Calculated properties

r²SCAN gives La2Sc2Pt2O (I4/mmm) a maximum ρλ over the transport axes of 17.2 ×10⁻¹⁶ Ω m².
r²SCAN gives Pd6Au2In (C2/m) a real part of the dielectric function at 633 nm of -9.8 and an imaginary dielectric function ε2(633 nm) of 19.
r2SCAN+rVV10 predicts that ordered LaSb0.75As0.25 (Cmmm) has a Bader partial charge averaged over La sites of 1.62 e, a Bader partial charge averaged over Sb sites of -1.59 e and a Bader partial charge averaged over As sites of -1.71 e.
r²SCAN gives Ba5Ga5Ge (P-6m2) a 11 component of the elastic stiffness tensor in Voigt notation of 56.1 GPa, a 12 component of the elastic stiffness tensor in Voigt notation of 11.7 GPa, a 13 component of the elastic stiffness tensor in Voigt notation of 24.0 GPa, a 33 component of the elastic stiffness tensor in Voigt notation of 65.9 GPa and a 44 component of the elastic stiffness tensor in Voigt notation of 19.7 GPa.
r2SCAN+rVV10 predicts that HgCdSe2 (Cm) has a me* of 0.03 m_e.
r2SCAN+rVV10 gives AuTe2Br (Cm) a maximum ρλ over the transport axes of 923 ×10⁻¹⁶ Ω m².
r²SCAN predicts that Ca2Mg2In2N (I41/amd) has a Fermi-level density of states of 0.21 per eV per atom.
r2SCAN+rVV10 gives Cs3PrNd2Te6 (C2/m) an atomic volume of 41.3 Å³ per atom.
r2SCAN+U gives Sr2Pb2CuFeO6 (Pmc21) a c-axis hole effective mass of 0.41 m_e and a hole mass along the b-axis of 0.54 m_e.
r2SCAN+U predicts that BaTi6O11 (Cmc21) has a barium 5p occupation number per atom of 5.9, a band center ε_5p − E_VBM of occupied Ba states of -13.17 eV, a titanium 3d occupation number per atom of 2.1, a band center ε_3d − E_VBM of occupied Ti states of -4.38 eV, an oxygen 2p occupation number per atom of 5.0 and a band center ε_2p − E_VBM of occupied O states of -5.07 eV.
r2SCAN shifted to the HSE06 gap predicts that KSc(SO4)2 (C2/m) has a long-wavelength limit of the optical refractive index n∞ of 1.58, a high-frequency dielectric constant ε∞ of 2.49, a n at 589 nm of 1.59, a long-wavelength Δn of 0.013, a Δn at 589 nm of 0.013 and an Abbe number (νd) of 61. Experiment gives KSc(SO4)2 (phase not stated) a refractive index of 1.528 (single crystal, at 589 nm, in the basal plane, crystals regarded as uniaxial positive).
r2SCAN+rVV10 gives KCe2Te4Se2 (C2/m) a formation enthalpy of -1.38 eV atom⁻¹.
r²SCAN gives Ca2Cu3Zn4 (Fmmm) an ε2^inter(3 eV) of 6.6 and an ε2^inter(5 eV) of 4.0.
r²SCAN predicts that La5ZnGa4 (P4/mmm) has a Bader partial charge averaged over La sites of 1.20 e, a Bader partial charge averaged over Zn sites of -1.06 e and a Bader partial charge averaged over Ga sites of -1.23 e.
r2SCAN+rVV10 gives Ba4PuS6 (R-3c) a formation enthalpy of -2.31 eV atom⁻¹.
r2SCAN+rVV10 gives PdSO4 (Cc) a formation enthalpy of -1.07 eV atom⁻¹.
r²SCAN gives BaYB12 (P4/mmm) a Fermi-level DOS projected onto Ba 5d orbitals (per eV per Ba atom) of 0.11, a Fermi-level DOS projected onto Y 4d orbitals (per eV per Y atom) of 0.37 and a Fermi-level DOS projected onto B 2p orbitals (per eV per B atom) of 0.040.
r²SCAN gives Ba3Ru2TaO9 (P63/mmc) an average volume of barium atoms by Bader partitioning of 21.3 Å^3, an average volume of ruthenium atoms by Bader partitioning of 10.8 Å^3, an average volume of tantalum atoms by Bader partitioning of 8.9 Å^3 and an average volume of oxygen atoms by Bader partitioning of 12.1 Å^3.
r²SCAN gives ordered ScSe0.2S0.8 (R-3m) a plasma frequency ωp of 4.82 eV, a root mean square (RMS) electron velocity on the Fermi surface of 5.31 ×10⁵ m/s, a ρ·λ of 12.0 ×10⁻¹⁶ Ω m², a minimum plasma frequency of 3.98 eV, a maximum plasma energy ħω_p of 5.19 eV and a ρλ product along the best axis of 10.7 ×10⁻¹⁶ Ω m².
r²SCAN predicts that Sr4MgRe2O12 (R-3m) has an in-plane (ab) hole effective mass of 2.8 m_e and a c-axis hole effective mass of 4.8 m_e.
r²SCAN predicts that LaMnRu (Imma) has an ε2^inter(3 eV) of 19 and an ε2^inter(5 eV) of 8.9.
HSE gives La2GeBr2 (P-3m1) a theoretical minimum direct band gap of 0.81 eV and a theoretical SOC-corrected band gap of 0.63 eV.
r²SCAN predicts that Ca3LaZn8 (R3m) has an atomic volume of 20.0 Å³ per atom.
r²SCAN gives CrCo2Ni (R-3m) a plasma frequency ωp of 3.19 eV, a root mean square (RMS) electron velocity on the Fermi surface of 2.26 ×10⁵ m/s, a ρ·λ of 12.8 ×10⁻¹⁶ Ω m², a minimum plasma frequency of 3.12 eV, a maximum plasma energy ħω_p of 3.32 eV and a ρλ product along the best axis of 12.1 ×10⁻¹⁶ Ω m².